{"compound": "Ag2CoCu4Ni", "space_group": "Pm", "method": "EAM (force field)", "enthalpy of mixing ΔH_mix from the P3m1 end members CoAgCu2 and NiAgCu2 [meV per atom]": 0.204}